DFT results

Ir2Cu2S5O (P1)
functional: GGA-PBEsol
remark: doubtful: the cell and its end members may not have kept one structure
energy of mixing from IrCuO3 and IrCuS3 in the C2/m structure: 50.44 meV/atom